Relaxed structures from a DFT study of interstitial F at the coincidence interface of IrAl(110) with Ta-terminated WC-type TaN(0001)

They can include metastable forms and reference structures, such as a clean host or a free molecule. Learned potentials proposed many of the starting structures, and made any amorphous part.

A periodic cell (Al54FIr54N48Ta64), relaxed in r2SCAN with the first 50 atoms held:
221
Lattice="8.9807 4.2335 0 -8.9807 8.4671 0 -0.5475 1.3397 24.128" pbc="T T T"
Ir -3.8 4.729 0.184
Ir -0.781 4.679 0.174
Ir 2.305 4.663 0.249
Al 0.721 6.828 0.224
Al 3.76 6.801 0.234
Al -5.242 6.853 0.241
Al -2.272 6.851 0.223
Ir -0.743 9.007 0.238
Ir 2.211 8.989 0.209
Al -2.178 2.548 0.258
Al 0.869 2.566 0.292
Al 3.873 2.607 0.28
Ir 5.349 4.683 0.311
Ir 8.356 4.711 0.299
Ir -6.637 8.971 0.268
Ir -3.69 8.994 0.253
Al -2.155 11.092 0.263
Al 0.787 11.089 0.253
N 6.431 4.882 20.532
N 3.621 5.139 20.525
N 0.834 5.423 20.512
N -1.95 5.707 20.502
N -4.744 5.977 20.511
N 5.324 7.54 20.527
N 2.542 7.819 20.501
N -0.244 8.087 20.492
N -3.048 8.346 20.498
N -5.87 8.606 20.514
N 1.433 10.465 20.53
N -1.383 10.711 20.544
N 0.279 13.097 20.529
N 1.943 2.751 20.558
N -0.867 3.027 20.556
N -4.211 10.957 20.553
Ta -1.684 7.385 21.946
Ta 0.398 1.987 22.042
Ta 4.907 4.146 22.007
Ta 2.093 4.402 21.99
Ta -0.686 4.708 21.983
Ta -3.432 4.993 21.979
Ta 6.559 6.486 22.028
Ta 3.816 6.78 21.996
Ta 1.089 7.094 21.966
Ta -4.498 7.653 21.966
Ta -7.346 7.911 21.991
Ta 2.78 9.493 21.986
Ta -0.026 9.739 22.005
Ta -2.857 9.975 22.02
Ta -5.717 10.211 22.03
Ta -1.227 12.38 22.002
Al -2.238 4.665 2.294
Al 0.767 4.669 2.298
Al 3.782 4.673 2.348
Al 0.766 8.909 2.343
Al 3.75 8.903 2.316
Ir 2.301 2.544 2.426
Ir -0.706 2.55 2.398
Al 6.791 4.674 2.389
Ir -6.704 6.803 2.416
Ir -3.723 6.798 2.385
Ir -0.738 6.788 2.362
Ir 2.257 6.79 2.361
Ir 5.264 6.79 2.379
Al -8.176 8.909 2.403
Al -5.188 8.912 2.394
Al -2.211 8.912 2.37
Ir -3.687 11.017 2.448
Ir -0.705 11.031 2.444
Al -2.223 2.533 4.473
Al 0.777 2.532 4.492
Al 3.775 2.528 4.514
Ir -0.729 4.65 4.458
Ir 2.264 4.65 4.471
Ir 5.262 4.649 4.5
Ir 8.259 4.649 4.522
Ir -3.725 4.654 4.464
Al -5.219 6.765 4.503
Al -2.23 6.763 4.478
Al 0.762 6.763 4.459
Al 3.758 6.766 4.46
Ir -6.707 8.877 4.527
Ir -3.715 8.872 4.521
Ir -0.729 8.878 4.5
Ir 2.262 8.885 4.477
Al -2.216 10.996 4.526
Al 0.773 10.999 4.519
Ir -0.733 2.505 6.587
Ir 2.257 2.501 6.601
Al -2.219 4.627 6.558
Al 0.761 4.626 6.572
Al 3.75 4.622 6.584
Al 6.745 4.622 6.612
Ir -6.726 6.743 6.627
Ir -3.729 6.744 6.608
Ir -0.737 6.746 6.579
Ir 2.256 6.747 6.561
Ir 5.254 6.743 6.567
Al -8.221 8.856 6.633
Al -5.228 8.856 6.639
Al -2.235 8.859 6.632
Al 0.747 8.863 6.589
Al 3.758 8.863 6.574
Ir -3.729 10.966 6.621
Ir -0.737 10.977 6.636
Ir -3.704 4.593 8.637
Ir 2.249 4.599 8.649
Ir 2.235 8.828 8.648
Al -2.232 2.484 8.708
Al 0.746 2.496 8.741
Ir -0.737 4.602 8.652
Ir 5.233 4.595 8.672
Ir 8.222 4.614 8.725
Al -2.229 6.726 8.742
Al 0.762 6.713 8.698
Al 3.756 6.703 8.687
Ir -6.754 8.847 8.74
Ir -3.748 8.841 8.741
Ir -0.742 8.838 8.717
Al 3.725 2.483 8.768
Al -5.234 6.739 8.777
Al -2.262 10.946 8.796
Al 0.732 10.951 8.809
Al 3.759 8.833 10.585
Al -2.2 4.592 10.836
Al 0.749 4.606 10.847
Al 3.705 4.6 10.842
Ir -0.676 6.686 10.802
Ir 2.284 6.666 10.794
Ir 5.268 6.669 10.805
Ir -0.774 2.519 10.867
Ir 2.176 2.528 10.893
Al 6.669 4.597 10.865
Ir -3.684 6.667 10.859
Al -8.307 8.848 10.882
Al -5.299 8.817 10.884
Al -2.229 8.801 10.875
Al 0.811 8.778 10.862
Ir 2.229 10.899 10.896
Ir -3.836 10.969 10.919
Ir -0.836 10.962 10.926
F 3.944 8.537 12.414
Ta 0.533 2.083 13.238
Ta 3.795 6.611 13.205
Ta 6.654 6.565 13.207
Ta 0.996 7.049 13.195
Ta -1.775 7.342 13.242
Ta 5.058 4.211 13.271
Ta 2.173 4.452 13.252
Ta -0.65 4.73 13.252
Ta -3.344 5.094 13.312
Ta -4.533 7.645 13.273
Ta -7.306 7.975 13.307
Ta 2.542 9.651 13.336
Ta -0.087 9.803 13.282
Ta -2.824 10.059 13.271
Ta -5.613 10.301 13.256
Ta -1.108 12.458 13.292
N 2.002 2.8 14.723
N -0.823 3.057 14.702
N 6.496 4.933 14.743
N 3.671 5.165 14.742
N 0.85 5.442 14.723
N -4.77 5.994 14.746
N 5.331 7.555 14.67
N 2.527 7.819 14.66
N -0.27 8.102 14.71
N -3.059 8.38 14.74
N -4.167 11.02 14.74
N -1.951 5.715 14.764
N -5.852 8.656 14.761
N -8.656 8.918 14.77
N 1.396 10.52 14.811
N -1.377 10.779 14.761
Ta 3.848 6.848 16.146
Ta 1.045 7.113 16.145
Ta 0.487 2.097 16.178
Ta 4.982 4.207 16.181
Ta 2.168 4.465 16.168
Ta -0.639 4.729 16.167
Ta -3.452 4.992 16.172
Ta 6.657 6.589 16.159
Ta -1.755 7.386 16.168
Ta -4.562 7.654 16.18
Ta -7.368 7.927 16.204
Ta 2.728 9.495 16.183
Ta -0.08 9.769 16.189
Ta -2.876 10.034 16.183
Ta -5.681 10.301 16.184
Ta -1.192 12.42 16.193
N 1.974 2.792 17.638
N -0.837 3.054 17.63
N 6.464 4.911 17.64
N 3.656 5.169 17.626
N 0.851 5.434 17.618
N -1.953 5.7 17.619
N -4.757 5.969 17.624
N 5.338 7.55 17.617
N 2.539 7.816 17.61
N -0.261 8.086 17.616
N -3.067 8.354 17.625
N -5.875 8.622 17.64
N -8.688 8.886 17.649
N 1.418 10.473 17.638
N -1.388 10.738 17.642
N -4.195 10.998 17.642
Ta 0.468 2.073 19.099
Ta 4.959 4.186 19.096
Ta 2.152 4.449 19.084
Ta -0.649 4.715 19.078
Ta -3.449 4.985 19.075
Ta 6.642 6.57 19.088
Ta 3.842 6.834 19.073
Ta 1.045 7.103 19.062
Ta -1.754 7.372 19.063
Ta -4.561 7.638 19.077
Ta -7.375 7.902 19.096
Ta 2.732 9.488 19.079
Ta -0.072 9.755 19.086
Ta -2.883 10.017 19.091
Ta -5.697 10.278 19.097
Ta -1.21 12.395 19.1

A periodic cell (Al54FIr54N48Ta64), relaxed in r2SCAN with the first 50 atoms held:
221
Lattice="8.9807 4.2335 0 -8.9807 8.4671 0 -0.5475 1.3397 24.128" pbc="T T T"
Ir -3.8 4.729 0.184
Ir -0.781 4.679 0.174
Ir 2.305 4.663 0.249
Al 0.721 6.828 0.224
Al 3.76 6.801 0.234
Al -5.242 6.853 0.241
Al -2.272 6.851 0.223
Ir -0.743 9.007 0.238
Ir 2.211 8.989 0.209
Al -2.178 2.548 0.258
Al 0.869 2.566 0.292
Al 3.873 2.607 0.28
Ir 5.349 4.683 0.311
Ir 8.356 4.711 0.299
Ir -6.637 8.971 0.268
Ir -3.69 8.994 0.253
Al -2.155 11.092 0.263
Al 0.787 11.089 0.253
N 6.431 4.882 20.532
N 3.621 5.139 20.525
N 0.834 5.423 20.512
N -1.95 5.707 20.502
N -4.744 5.977 20.511
N 5.324 7.54 20.527
N 2.542 7.819 20.501
N -0.244 8.087 20.492
N -3.048 8.346 20.498
N -5.87 8.606 20.514
N 1.433 10.465 20.53
N -1.383 10.711 20.544
N 0.279 13.097 20.529
N 1.943 2.751 20.558
N -0.867 3.027 20.556
N -4.211 10.957 20.553
Ta -1.684 7.385 21.946
Ta 0.398 1.987 22.042
Ta 4.907 4.146 22.007
Ta 2.093 4.402 21.99
Ta -0.686 4.708 21.983
Ta -3.432 4.993 21.979
Ta 6.559 6.486 22.028
Ta 3.816 6.78 21.996
Ta 1.089 7.094 21.966
Ta -4.498 7.653 21.966
Ta -7.346 7.911 21.991
Ta 2.78 9.493 21.986
Ta -0.026 9.739 22.005
Ta -2.857 9.975 22.02
Ta -5.717 10.211 22.03
Ta -1.227 12.38 22.002
Al -2.221 4.722 2.291
Al 0.784 4.725 2.296
Al 3.799 4.731 2.346
Al 0.784 8.97 2.341
Al 3.765 8.961 2.312
Ir -0.69 2.609 2.396
Ir 2.317 2.606 2.425
Al 6.808 4.735 2.387
Ir -0.72 6.848 2.358
Ir 2.274 6.846 2.358
Ir 5.28 6.847 2.377
Ir -6.687 6.868 2.412
Ir -3.706 6.86 2.381
Al -8.16 8.973 2.402
Al -5.172 8.977 2.39
Al -2.193 8.976 2.368
Ir -3.669 11.081 2.448
Ir -0.687 11.096 2.442
Al -2.188 2.638 4.475
Al 0.809 2.639 4.497
Al 3.808 2.639 4.516
Ir -3.691 4.754 4.453
Ir -0.694 4.75 4.452
Ir 2.302 4.751 4.47
Ir 5.301 4.756 4.503
Ir 8.292 4.763 4.524
Al -5.187 6.876 4.487
Al -2.191 6.871 4.464
Al 0.803 6.869 4.454
Al 3.796 6.869 4.459
Ir -6.675 8.996 4.522
Ir -3.68 8.988 4.513
Ir -0.689 8.987 4.49
Ir 2.301 8.989 4.468
Al -2.182 11.109 4.525
Al 0.805 11.112 4.512
Al -2.193 4.775 6.536
Ir -0.687 2.653 6.601
Ir 2.308 2.66 6.619
Al 0.817 4.776 6.56
Al 3.82 4.774 6.581
Al 6.794 4.773 6.633
Ir -6.673 6.907 6.595
Ir -3.677 6.898 6.574
Ir -0.679 6.895 6.556
Ir 2.32 6.889 6.557
Ir 5.309 6.885 6.58
Al -8.175 9.008 6.637
Al -5.18 9.012 6.625
Al -2.181 9.014 6.606
Al 0.821 9.017 6.578
Al 3.817 9.012 6.564
Ir -3.682 11.127 6.635
Ir -0.69 11.137 6.624
Ir -3.642 4.803 8.635
Ir -0.7 4.811 8.601
Ir 2.348 4.813 8.65
Ir 2.342 9.049 8.62
Ir 5.293 4.798 8.732
Al -5.153 6.912 8.729
Al -2.157 6.93 8.687
Al 0.861 6.947 8.685
Al 3.842 6.94 8.712
Ir -6.68 9.025 8.732
Ir -3.68 9.025 8.709
Ir -0.666 9.044 8.656
Al 0.805 2.649 8.755
Al -2.175 2.68 8.751
Al 3.789 2.668 8.802
Ir 8.278 4.788 8.752
Al -2.203 11.14 8.813
Al 0.812 11.147 8.78
Al 0.79 4.769 10.503
Ir -6.619 6.895 10.829
Ir -3.586 6.92 10.797
Ir -0.617 7.013 10.767
Ir 2.419 7.084 10.814
Al -2.138 9.021 10.809
Al 0.911 9.06 10.783
Al 3.921 9.097 10.817
Ir 2.253 2.731 10.936
Ir -0.713 2.753 10.916
Al 6.728 4.823 10.902
Al -2.115 4.867 10.853
Al 3.755 4.875 10.899
Ir 5.334 7.012 10.873
Al -8.209 9.035 10.889
Al -5.172 9.004 10.872
Ir -0.723 11.111 10.927
Ir -3.774 11.159 10.951
F 0.881 5.231 12.213
Ta -3.526 4.916 13.249
Ta 6.665 6.504 13.243
Ta 3.821 6.746 13.212
Ta 0.984 7.067 13.246
Ta -1.871 7.245 13.182
Ta -4.64 7.53 13.235
Ta 2.637 9.405 13.242
Ta 0.515 2.015 13.271
Ta 5.034 4.169 13.308
Ta -0.73 4.627 13.324
Ta -7.367 7.841 13.267
Ta -0.15 9.698 13.263
Ta -2.906 9.984 13.269
Ta -5.654 10.233 13.288
Ta -1.148 12.378 13.297
Ta 2.266 4.348 13.376
N -0.844 3.007 14.732
N 0.836 5.386 14.74
N -2.001 5.643 14.725
N -4.811 5.907 14.721
N 5.315 7.49 14.709
N 2.496 7.754 14.695
N -0.312 8.034 14.694
N -3.107 8.298 14.703
N -5.895 8.576 14.746
N 1.377 10.42 14.732
N -1.405 10.704 14.744
N 1.987 2.744 14.763
N 6.479 4.878 14.766
N 3.672 5.123 14.768
N -8.684 8.85 14.765
N -4.192 10.965 14.758
Ta -1.787 7.33 16.148
Ta 0.471 2.046 16.194
Ta 4.969 4.16 16.202
Ta 2.155 4.423 16.203
Ta -0.663 4.685 16.18
Ta -3.477 4.945 16.16
Ta 6.639 6.541 16.182
Ta 3.831 6.801 16.166
Ta 1.019 7.065 16.161
Ta -4.588 7.595 16.163
Ta -7.389 7.865 16.183
Ta 2.701 9.447 16.16
Ta -0.099 9.714 16.17
Ta -2.897 9.979 16.178
Ta -5.699 10.244 16.196
Ta -1.209 12.367 16.196
N -0.849 3.021 17.641
N 6.455 4.877 17.649
N 3.647 5.14 17.645
N 0.835 5.405 17.629
N -1.972 5.67 17.616
N -4.774 5.933 17.614
N 5.325 7.52 17.626
N 2.523 7.786 17.615
N -0.282 8.053 17.609
N -3.085 8.315 17.612
N -5.891 8.579 17.631
N -8.698 8.847 17.645
N 1.403 10.435 17.623
N -1.402 10.699 17.634
N -4.207 10.96 17.644
N 1.962 2.755 17.65
Ta 0.462 2.053 19.104
Ta 4.954 4.167 19.104
Ta 2.145 4.431 19.095
Ta -0.658 4.699 19.082
Ta -3.458 4.969 19.073
Ta 6.635 6.552 19.096
Ta 3.834 6.819 19.081
Ta 1.035 7.088 19.066
Ta -1.765 7.354 19.058
Ta -4.57 7.618 19.071
Ta -7.382 7.881 19.091
Ta 2.723 9.471 19.073
Ta -0.08 9.737 19.08
Ta -2.889 9.996 19.09
Ta -5.703 10.256 19.1
Ta -1.215 12.375 19.102

A periodic cell (Al54FIr54N48Ta64), relaxed in r2SCAN with the first 50 atoms held:
221
Lattice="8.9807 4.2335 0 -8.9807 8.4671 0 -0.5475 1.3397 24.128" pbc="T T T"
Ir -3.8 4.729 0.184
Ir -0.781 4.679 0.174
Ir 2.305 4.663 0.249
Al 0.721 6.828 0.224
Al 3.76 6.801 0.234
Al -5.242 6.853 0.241
Al -2.272 6.851 0.223
Ir -0.743 9.007 0.238
Ir 2.211 8.989 0.209
Al -2.178 2.548 0.258
Al 0.869 2.566 0.292
Al 3.873 2.607 0.28
Ir 5.349 4.683 0.311
Ir 8.356 4.711 0.299
Ir -6.637 8.971 0.268
Ir -3.69 8.994 0.253
Al -2.155 11.092 0.263
Al 0.787 11.089 0.253
N 6.431 4.882 20.532
N 3.621 5.139 20.525
N 0.834 5.423 20.512
N -1.95 5.707 20.502
N -4.744 5.977 20.511
N 5.324 7.54 20.527
N 2.542 7.819 20.501
N -0.244 8.087 20.492
N -3.048 8.346 20.498
N -5.87 8.606 20.514
N 1.433 10.465 20.53
N -1.383 10.711 20.544
N 0.279 13.097 20.529
N 1.943 2.751 20.558
N -0.867 3.027 20.556
N -4.211 10.957 20.553
Ta -1.684 7.385 21.946
Ta 0.398 1.987 22.042
Ta 4.907 4.146 22.007
Ta 2.093 4.402 21.99
Ta -0.686 4.708 21.983
Ta -3.432 4.993 21.979
Ta 6.559 6.486 22.028
Ta 3.816 6.78 21.996
Ta 1.089 7.094 21.966
Ta -4.498 7.653 21.966
Ta -7.346 7.911 21.991
Ta 2.78 9.493 21.986
Ta -0.026 9.739 22.005
Ta -2.857 9.975 22.02
Ta -5.717 10.211 22.03
Ta -1.227 12.38 22.002
Al -2.229 4.694 2.295
Al 0.777 4.698 2.3
Al 3.789 4.703 2.348
Al 0.777 8.939 2.343
Al 3.759 8.931 2.317
Ir -0.697 2.58 2.397
Ir 2.31 2.576 2.426
Al 6.798 4.705 2.386
Ir -6.695 6.835 2.415
Ir -3.713 6.829 2.384
Ir -0.728 6.817 2.361
Ir 2.267 6.818 2.363
Ir 5.272 6.819 2.379
Al -8.168 8.941 2.399
Al -5.178 8.944 2.389
Al -2.197 8.944 2.366
Ir -3.677 11.05 2.448
Ir -0.694 11.064 2.442
Al -2.206 2.589 4.475
Al 0.794 2.59 4.495
Al 3.792 2.588 4.513
Ir -3.705 4.702 4.464
Ir -0.71 4.701 4.46
Ir 2.285 4.704 4.479
Ir 5.279 4.705 4.502
Ir 8.276 4.706 4.519
Al -5.2 6.815 4.494
Al -2.207 6.814 4.472
Al 0.784 6.815 4.461
Al 3.778 6.819 4.465
Ir -6.69 8.935 4.52
Ir -3.691 8.931 4.509
Ir -0.706 8.932 4.496
Ir 2.283 8.934 4.479
Al -2.196 11.053 4.522
Al 0.79 11.051 4.517
Ir -0.71 2.584 6.593
Ir 2.287 2.589 6.61
Al -2.197 4.702 6.569
Al 0.791 4.706 6.578
Al 3.779 4.705 6.603
Al 6.758 4.702 6.604
Ir -6.696 6.813 6.612
Ir -3.698 6.815 6.588
Ir -0.704 6.821 6.567
Ir 2.291 6.819 6.573
Ir 5.282 6.817 6.58
Al -8.203 8.931 6.614
Al -5.175 8.931 6.589
Al -2.204 8.932 6.615
Al 0.792 8.935 6.6
Al 3.789 8.935 6.58
Ir -3.704 11.055 6.627
Ir -0.714 11.05 6.63
Ir -0.697 4.726 8.648
Ir -6.658 8.931 8.647
Al -2.203 2.602 8.735
Al 0.766 2.616 8.735
Ir -3.681 4.698 8.652
Ir 2.287 4.722 8.692
Ir 5.266 4.716 8.717
Ir 8.223 4.697 8.707
Al -2.189 6.819 8.715
Al 0.809 6.823 8.703
Al 3.802 6.827 8.716
Ir -3.714 8.929 8.712
Ir -0.707 8.916 8.69
Ir 2.304 8.921 8.677
Al 3.765 2.594 8.778
Al -5.192 6.804 8.755
Al -2.247 11.034 8.795
Al 0.754 11.02 8.797
Al -8.125 8.963 10.522
Al -2.159 4.751 10.843
Ir -3.649 6.79 10.802
Ir -0.629 6.83 10.821
Al -2.219 8.871 10.848
Al 0.853 8.911 10.811
Al 3.87 8.945 10.825
Ir 2.2 2.637 10.892
Ir -0.755 2.704 10.861
Al 0.786 4.744 10.86
Al 3.749 4.742 10.881
Al 6.704 4.723 10.902
Ir -6.701 6.771 10.868
Ir 2.342 6.852 10.852
Ir 5.292 6.88 10.864
Al -5.234 8.915 10.882
Ir -0.872 10.945 10.93
Ir -3.827 11.077 10.921
F -8.617 8.879 12.209
Ta -0.673 4.712 13.248
Ta -3.518 4.94 13.238
Ta 6.673 6.533 13.228
Ta 3.822 6.772 13.219
Ta 0.957 7.017 13.207
Ta -1.852 7.281 13.224
Ta -0.126 9.742 13.247
Ta 0.535 2.162 13.285
Ta 5.027 4.21 13.296
Ta 2.194 4.482 13.26
Ta -4.575 7.586 13.258
Ta 2.666 9.43 13.255
Ta -2.868 10.021 13.268
Ta -5.63 10.298 13.261
Ta -7.261 7.847 13.355
Ta -1.193 12.368 13.381
N 1.994 2.803 14.732
N -0.825 3.046 14.717
N 3.665 5.168 14.743
N 0.836 5.428 14.727
N -1.987 5.674 14.719
N -4.786 5.933 14.727
N 5.331 7.516 14.702
N 2.506 7.782 14.692
N -0.3 8.056 14.696
N -3.088 8.338 14.728
N 1.411 10.454 14.743
N -4.184 11.004 14.747
N 6.478 4.902 14.769
N -5.864 8.613 14.763
N -8.666 8.88 14.766
N -1.394 10.722 14.759
Ta 0.482 2.075 16.189
Ta 4.969 4.188 16.193
Ta 2.159 4.454 16.173
Ta -0.653 4.712 16.163
Ta -3.461 4.968 16.156
Ta 6.65 6.565 16.174
Ta 3.84 6.826 16.16
Ta 1.028 7.091 16.151
Ta -1.775 7.355 16.155
Ta -4.574 7.62 16.176
Ta -7.375 7.892 16.202
Ta 2.716 9.467 16.167
Ta -0.087 9.736 16.173
Ta -2.892 10.005 16.185
Ta -5.693 10.278 16.186
Ta -1.2 12.391 16.211
N 1.969 2.778 17.641
N -0.842 3.04 17.634
N 6.457 4.895 17.649
N 3.649 5.156 17.635
N 0.841 5.421 17.62
N -1.962 5.684 17.613
N -4.764 5.949 17.617
N 5.333 7.535 17.622
N 2.53 7.801 17.614
N -0.273 8.07 17.609
N -3.078 8.334 17.619
N -5.881 8.602 17.636
N -8.691 8.868 17.648
N 1.411 10.45 17.63
N -1.395 10.714 17.639
N -4.204 10.98 17.641
Ta 0.465 2.065 19.102
Ta 4.955 4.177 19.1
Ta 2.148 4.441 19.087
Ta -0.654 4.708 19.077
Ta -3.453 4.976 19.072
Ta 6.639 6.561 19.093
Ta 3.838 6.827 19.077
Ta 1.039 7.096 19.063
Ta -1.76 7.362 19.059
Ta -4.565 7.627 19.075
Ta -7.378 7.891 19.095
Ta 2.727 9.479 19.076
Ta -0.076 9.745 19.083
Ta -2.887 10.006 19.091
Ta -5.701 10.268 19.098
Ta -1.213 12.384 19.104

A slab (Al54FIr54N48Ta64), relaxed in r2SCAN with the first 50 atoms held:
221
Lattice="8.9807 4.2335 0 -8.9807 8.4671 0 0 0 34.85" pbc="T T F"
N -1.95 5.707 13.745
N 2.542 7.819 13.743
N -0.244 8.087 13.735
N -3.048 8.346 13.741
N 0.279 0.396 13.771
N 4.77 2.49 13.796
N 1.943 2.751 13.801
N -0.867 3.027 13.798
N 6.431 4.882 13.774
N 3.621 5.139 13.768
N 0.834 5.423 13.755
N -4.744 5.977 13.754
N 5.324 7.54 13.77
N -5.87 8.606 13.757
N 1.433 10.465 13.773
N -1.383 10.711 13.787
Ta 7.754 3.913 15.245
Ta 4.907 4.146 15.25
Ta 2.093 4.402 15.232
Ta -0.686 4.708 15.226
Ta -3.432 4.993 15.222
Ta 3.816 6.78 15.239
Ta 1.089 7.094 15.209
Ta -1.684 7.385 15.189
Ta -4.498 7.653 15.209
Ta -7.346 7.911 15.234
Ta 2.78 9.493 15.228
Ta -0.026 9.739 15.248
Ta 3.264 1.744 15.273
Ta 0.398 1.987 15.285
Ta 6.559 6.486 15.271
Ta -2.857 9.975 15.262
Ir -1.328 6.019 17.545
Ir 1.797 1.844 17.639
Al -2.725 3.888 17.629
Al 6.279 3.965 17.634
Ir 1.757 6.003 17.62
Ir -4.348 6.069 17.555
Al 3.213 8.14 17.605
Al -5.789 8.193 17.612
Al -2.82 8.19 17.594
Al 0.174 8.168 17.595
Ir -4.238 10.334 17.624
Ir -1.291 10.347 17.609
Ir 1.663 10.329 17.58
Al 0.239 12.428 17.623
Ir -1.173 1.817 17.67
Al 0.322 3.906 17.663
Al 3.326 3.947 17.651
Ir 4.801 6.023 17.682
F 0.273 0.42 5.119
Ta 3.303 1.814 6.514
Ta 0.475 2.104 6.509
Ta -2.359 2.351 6.517
Ta 7.734 3.908 6.507
Ta 4.96 4.188 6.514
Ta 2.151 4.446 6.509
Ta -0.65 4.713 6.51
Ta -3.455 4.984 6.502
Ta 3.836 6.834 6.5
Ta 1.039 7.097 6.502
Ta -1.768 7.361 6.496
Ta -4.578 7.627 6.505
Ta -7.352 7.869 6.506
Ta 2.721 9.483 6.508
Ta -0.087 9.725 6.509
Ta -2.889 10.011 6.511
N 0.283 0.399 7.955
N 4.77 2.512 7.986
N 1.962 2.782 7.979
N -0.836 3.047 7.979
N 6.452 4.888 7.981
N 3.649 5.16 7.982
N 0.846 5.425 7.981
N -1.96 5.691 7.977
N -4.762 5.954 7.979
N 5.338 7.538 7.982
N 2.532 7.805 7.978
N -0.273 8.076 7.975
N -3.079 8.335 7.975
N -5.888 8.594 7.976
N 1.416 10.455 7.974
N -1.405 10.72 7.977
Ta 3.276 1.799 9.416
Ta 0.472 2.064 9.415
Ta -2.331 2.325 9.416
Ta 7.77 3.917 9.412
Ta 4.961 4.178 9.419
Ta 2.156 4.445 9.415
Ta -0.647 4.71 9.411
Ta -3.451 4.974 9.408
Ta 3.843 6.825 9.41
Ta 1.038 7.094 9.405
Ta -1.767 7.359 9.402
Ta -4.574 7.622 9.408
Ta -7.384 7.888 9.408
Ta 2.725 9.475 9.409
Ta -0.083 9.745 9.408
Ta -2.894 10.004 9.414
N 0.283 0.394 10.872
N 4.772 2.509 10.875
N 1.963 2.771 10.877
N -0.842 3.035 10.875
N 6.456 4.888 10.877
N 3.648 5.152 10.873
N 0.844 5.42 10.867
N -1.958 5.687 10.861
N -4.761 5.954 10.862
N 5.336 7.535 10.869
N 2.534 7.805 10.862
N -0.269 8.075 10.856
N -3.077 8.337 10.859
N -5.889 8.598 10.867
N 1.413 10.456 10.864
N -1.396 10.718 10.87
Ta 3.278 1.799 12.336
Ta 0.464 2.061 12.339
Ta -2.342 2.325 12.334
Ta 7.767 3.916 12.336
Ta 4.954 4.175 12.337
Ta 2.148 4.438 12.329
Ta -0.653 4.707 12.322
Ta -3.452 4.978 12.317
Ta 3.839 6.826 12.322
Ta 1.041 7.096 12.309
Ta -1.759 7.364 12.303
Ta -4.567 7.629 12.314
Ta -7.38 7.892 12.328
Ta 2.728 9.482 12.317
Ta -0.077 9.748 12.322
Ta -2.888 10.007 12.329
Al -5.768 6.038 19.7
Al -2.776 6.035 19.68
Al 0.229 6.04 19.685
Al 3.242 6.046 19.731
Ir -1.275 8.158 19.735
Ir 1.72 8.159 19.737
Al -2.746 10.283 19.749
Al 0.231 10.278 19.724
Al 0.267 1.815 19.78
Al 3.255 1.817 19.77
Ir -1.245 3.923 19.771
Ir 1.762 3.918 19.798
Ir 4.756 3.924 19.818
Ir 7.74 3.936 19.812
Al 6.251 6.048 19.768
Ir -7.24 8.174 19.785
Ir -4.259 8.168 19.756
Ir 4.725 8.161 19.754
Ir -4.252 6.044 21.843
Ir -1.258 6.045 21.839
Ir -1.248 1.817 21.889
Ir 1.748 1.81 21.891
Al -2.753 3.933 21.869
Al 0.247 3.933 21.881
Al 3.246 3.929 21.896
Al 6.239 3.926 21.9
Ir 1.737 6.047 21.852
Ir 4.735 6.051 21.875
Al -5.743 8.156 21.88
Al -2.753 8.154 21.866
Al 0.237 8.155 21.856
Al 3.23 8.161 21.859
Ir -4.24 10.269 21.884
Ir -1.251 10.268 21.868
Ir 1.737 10.273 21.852
Al 0.248 12.392 21.893
Al 0.247 1.811 24.011
Al 3.242 1.807 24.011
Ir -1.253 3.932 23.967
Ir 1.742 3.93 23.974
Ir 4.737 3.926 23.98
Ir 7.731 3.923 23.98
Al -5.743 6.041 23.989
Al -2.751 6.043 23.985
Al 0.241 6.045 23.986
Al 3.235 6.046 23.995
Al 6.231 6.046 24.006
Ir -7.238 8.155 23.975
Ir -4.246 8.154 23.968
Ir -1.253 8.156 23.96
Ir 1.738 8.16 23.957
Ir 4.732 8.164 23.961
Al -2.747 10.272 24.006
Al 0.245 10.272 23.997
Ir -4.246 6.041 26.04
Ir -1.253 6.043 26.039
Ir 1.74 6.045 26.041
Ir 4.733 6.045 26.047
Ir -1.251 10.273 26.048
Ir 1.742 10.274 26.043
Ir -1.253 1.81 26.051
Ir 1.742 1.808 26.053
Al -2.75 3.928 26.14
Al 0.244 3.928 26.143
Al 3.238 3.927 26.148
Al -5.742 8.156 26.146
Al -2.749 8.156 26.141
Al 0.244 8.158 26.138
Al 3.237 8.16 26.137
Ir -4.244 10.274 26.053
Al 0.246 12.391 26.149
Al 6.233 3.926 26.151
Ir -1.254 3.927 28.125
Ir 1.74 3.927 28.127
Ir 4.734 3.926 28.13
Ir 7.73 3.924 28.131
Ir -7.238 8.157 28.129
Ir -4.244 8.156 28.127
Ir -1.252 8.157 28.124
Ir 1.742 8.159 28.122
Ir 4.734 8.159 28.123
Al -5.742 6.041 28.344
Al -2.749 6.042 28.342
Al 0.244 6.043 28.342
Al 3.236 6.043 28.345
Al 6.23 6.043 28.348
Al 0.246 10.274 28.348
Al 0.245 1.809 28.35
Al 3.239 1.808 28.351
Al -2.748 10.275 28.351
